Calculated properties

DFT-r2SCAN run on NbMoC2 (P-6m2) finished: density = 8.087 g/cm3, mean distance to the closest neighbouring atom = 2.212 Å
DFT-PBEsol run on CaMg2BN3 (I4/mmm) finished: density = 2.789 g/cm3, mean distance to the closest neighbouring atom = 1.819 Å, lattice constant a = 4.571 Å, c-axis length = 16.12 Å, average Ca-site bond length (first coordination sphere) = 2.212 Å
DFT-r2SCAN run on Mo2WRu4Co (C2/m) finished: density = 12.46 g/cm3, mean distance to the closest neighbouring atom = 2.687 Å, lattice constant a = 7.552 Å, lattice constant b = 7.715 Å, c-axis length = 5.374 Å, angle between the a and c axes of the conventional cell = 134.4 °
DFT-r2SCAN run on TiCuPtAl (F-43m) finished: density = 9.697 g/cm3, mean distance to the closest neighbouring atom = 2.647 Å, lattice constant a = 6.113 Å, average of the 12 shortest interatomic distances from the Cu site = 2.783 Å
DFT-r2SCAN run on Ga4SbSe3 (I4/mmm) finished: density = 6.218 g/cm3, mean distance to the closest neighbouring atom = 2.733 Å, lattice constant a = 5.562 Å, c-axis length = 11.01 Å, average of the 6 shortest interatomic distances from the Ga site = 2.772 Å
DFT-r2SCAN run on Ni5Si (P-62m) finished: density = 8.552 g/cm3, mean distance to the closest neighbouring atom = 2.445 Å, lattice constant a = 4.245 Å, c-axis length = 4.001 Å, average of the 12 shortest interatomic distances from the Ni site = 2.451 Å
DFT-HSE06 run on CsRbK2Ca4As4 (I4mm) finished: density = 2.987 g/cm3, mean distance to the closest neighbouring atom = 3.133 Å, lattice constant a = 7.285 Å, c-axis length = 15.85 Å, average of the 4 shortest interatomic distances from the As site = 2.969 Å
DFT-PBEsol run on NaCuSe (Cmme) finished: density = 3.766 g/cm3, mean distance to the closest neighbouring atom = 2.475 Å, lattice constant a = 6.840 Å, lattice constant b = 8.529 Å, c-axis length = 5.004 Å, average of the 2 shortest interatomic distances from the Cu site = 2.250 Å
DFT-r2SCAN run on YNiIn (P6_3/mmc) finished: density = 7.061 g/cm3, mean distance to the closest neighbouring atom = 2.803 Å, lattice constant a = 4.562 Å, c-axis length = 6.848 Å, minimum pair distance r_min around Ni sites = 2.634 Å
DFT-PBEsol run on UCo2Ni2In (Imm2) finished: density = 11.99 g/cm3, mean distance to the closest neighbouring atom = 2.541 Å, lattice constant a = 4.798 Å, lattice constant b = 4.924 Å, c-axis length = 6.895 Å, average of the 16 shortest interatomic distances from the In site = 2.883 Å
r2SCAN+rVV10 run on germanium(II) oxide (Cmce) finished: density = 5.037 g/cm3, mean distance to the closest neighbouring atom = 1.933 Å, lattice constant a = 4.445 Å, lattice constant b = 4.736 Å, c-axis length = 11.10 Å, average of the 4 shortest interatomic distances from the Ge site = 2.143 Å
DFT-r2SCAN run on BaNi4InO7 (F-43m) finished: density = 6.024 g/cm3, mean distance to the closest neighbouring atom = 2.002 Å, lattice constant a = 8.708 Å, average of the 4 shortest interatomic distances from the Ni site = 1.899 Å
DFT-HSE06 run on Ca3Ga2O6 (R-3c) finished: density = 3.851 g/cm3, mean distance to the closest neighbouring atom = 1.915 Å, lattice constant a = 9.535 Å, c-axis length = 11.69 Å, average of the 10 shortest interatomic distances from the Ca site = 2.697 Å
DFT-HSE06 run on CdHg2ZnS4 (C2) finished: density = 6.056 g/cm3, mean distance to the closest neighbouring atom = 2.435 Å
DFT-r2SCAN run on MgHfPt4Ga2 (Amm2) finished: density = 14.29 g/cm3, mean distance to the closest neighbouring atom = 2.602 Å, lattice constant a = 7.193 Å, lattice constant b = 3.339 Å, c-axis length = 10.87 Å, average of the 13 shortest interatomic distances from the Hf site = 2.943 Å
DFT-PBEsol run on Fe4Co4SiGe3 (Cm) finished: density = 8.694 g/cm3, mean distance to the closest neighbouring atom = 2.357 Å, lattice constant a = 9.813 Å, lattice constant b = 7.650 Å, c-axis length = 8.690 Å, angle between the a and c axes of the conventional cell = 124.3 °
DFT-r2SCAN run on CaPdAl2Ge (I4mm) finished: density = 4.782 g/cm3, mean distance to the closest neighbouring atom = 2.632 Å, lattice constant a = 4.071 Å, average of the 8 shortest interatomic distances from the Al site = 2.727 Å
DFT-r2SCAN run on NiH3 (Pm-3m) finished: density = 5.576 g/cm3, mean distance to the closest neighbouring atom = 1.866 Å, lattice constant a = 2.639 Å, average of the 12 shortest interatomic distances from the Ni site = 1.866 Å
DFT-r2SCAN run on TaNi2Al3 (P4/mmm) finished: density = 7.909 g/cm3, mean distance to the closest neighbouring atom = 2.532 Å, lattice constant a = 2.850 Å, c-axis length = 9.803 Å, average of the 8 shortest interatomic distances from the Ni site = 2.474 Å
DFT-r2SCAN run on Sc3GaN2 (P63/mmc) finished: density = 4.490 g/cm3, mean distance to the closest neighbouring atom = 2.339 Å, lattice constant a = 3.213 Å, c-axis length = 19.24 Å, average of the 12 shortest interatomic distances from the Ga site = 3.081 Å
DFT-r2SCAN run on Ti4W5 (P-3m1) finished: density = 12.80 g/cm3, mean distance to the closest neighbouring atom = 2.609 Å, lattice constant a = 4.541 Å, c-axis length = 8.068 Å, average of the 14 shortest interatomic distances from the Ti site = 2.934 Å
DFT-r2SCAN run on Cu4Co3IrTe8 (R-3m) finished: density = 6.978 g/cm3, mean distance to the closest neighbouring atom = 2.483 Å, lattice constant a = 7.755 Å, c-axis length = 22.54 Å, average of the 2 shortest interatomic distances from the Cu site = 2.448 Å
DFT-r2SCAN run on niobium trialuminide (Pmm2) finished: density = 4.459 g/cm3, mean distance to the closest neighbouring atom = 2.801 Å, lattice constant a = 2.801 Å, lattice constant b = 4.693 Å, c-axis length = 4.926 Å, minimum pair distance r_min around Al sites = 2.801 Å; vs experimental value: NbAl3 (I4/mmm): density 4.54 g/cm³
DFT-r2SCAN run on Sc8AsP3S4 (R-3m) finished: density = 3.677 g/cm3, mean distance to the closest neighbouring atom = 2.627 Å, lattice constant a = 7.475 Å, c-axis length = 18.36 Å, average of the 6 shortest interatomic distances from the S site = 2.672 Å